Ti2TaAl3 (Pmmm) / optB86b-vdW / N(E) within ~0.2 eV of EF 0.640 states/eV per atom